{"compound": "wurtzite GaN", "system": "Mo(i) center, charge +3, spin 3/2, about Cs symmetry, nucleus: Mo with 6 N at 2.04 to 2.45 Å and 5 Ga at 2.44 to 2.69 Å, part of the defect and with the most spin", "method": "DFT-HSE06", "remark": "transition-metal guests' couplings missed their lab check; the orbital term is left out, and may be large", "principal ⁹⁵Mo hyperfine value (smallest in size) [MHz]": 70.2, "principal ⁹⁵Mo hyperfine value (middle in size) [MHz]": 72.7, "principal ⁹⁵Mo hyperfine value (largest in size) [MHz]": 73.2, "core-polarization part of the isotropic ⁹⁵Mo hyperfine coupling [MHz]": 14.2}